Calculated properties

Formula  Symmetry  System  Method  Remark  Result
cubic double perovskite barium magnesium tungstate  -  K_Ba defect  HSE06  further charges may be stable  charge-state transition level (+/0) referenced to the VBM 0.34 eV; charge-state transition level (+/0) under the CBM 3.98 eV; charge-state transition level (0/−) referenced to the VBM 0.50 eV; charge-state transition level (0/−) under the CBM 3.82 eV
(10-10) C14 TaCo2 surface  -  outermost layer Ta2Co, subsurface 2 Co  r2SCAN  -  E_surf 2.82 J m⁻²
KCuS  No. 62  Va_S defect  r²SCAN+rVV10 with HSE06 band edges  further charges may be stable  emission FWHM at room temperature for electron capture in charge state +1 0.30 eV
La3CoWO6S3  No. 176  S_O defect, in the growth that favours it most  r²SCAN with HSE06 band edges  -  ΔH_f (E_F = E_VBM + E_g/2) 1.69 eV
β-silicon nitride  -  Mn_i defect  HSE06  -  emission FWHM at room temperature for electron capture in charge state +2 0.55 eV
magnesium orthogermanate  No. 74  N_O defect, site 8i at 0.22 0.25 0.0  HSE06  -  charge-state transition level (0/−) referenced to the VBM 2.56 eV; charge-state transition level (0/−) under the CBM 2.37 eV
Ba2ZnO3  C2/c  O vacancy, site 4e at 0 0.0 0.25  r²SCAN with HSE06 band edges  further charges may be stable  unpaired electron number in the q = +2 state 0.00; unpaired electron number in the q = +1 state 1; unpaired electron number in the q = 0 state 0.00
Ca3WO6  R-3  Li on Ca's site, in the growth that favours it most  r²SCAN with HSE06 band edges  -  ΔE_f(q = +1) with the Fermi energy at the VBM 1.37 eV; ΔE_f(q = 0) with the Fermi energy at the VBM 1.58 eV; ΔE_f(q = -1) with the Fermi energy at the VBM 3.17 eV
HfO2  Pca21  Sr on Hf's site next to Zr on Hf's site  r2SCAN  -  pairing energy (isolated defects minus complex) for (Sr_Hf–Zr_Hf)[0] formed from Sr_Hf[0] + Zr_Hf[0] 0.04 eV; pairing energy (isolated defects minus complex) for (Sr_Hf–Zr_Hf)[2−] formed from Sr_Hf[2−] + Zr_Hf[0] 0.00 eV
(101) Ta8Fe surface  No. 139  outermost layer 3 Ta, subsurface Ta2Fe  r2SCAN  -  vacuum work function 3.76 eV
(10-10) CaLa2C surface  No. 164  outermost layer La, subsurface CaC  r2SCAN  -  E_surf 0.69 J m⁻²
zincospiroffite (Zn2Te3O8)  -  Li_Zn defect  r²SCAN with HSE06 band edges  further charges may be stable  ZPL energy for electron capture by the 0 charge state 3.83 eV; structural relaxation energy after a defect of charge 0 captures an electron 0.98 eV; average phonon energy ⟨ħω⟩ for electron trapping at a defect of charge 0 55 meV; Huang–Rhys factor S (lower bound, electron capture, q = 0) 18.1; configuration-coordinate crossing-point barrier for electron capture by the 0 charge state 2.06 eV; peak emission energy E_em for electron capture at charge 0 (if radiative) 2.85 eV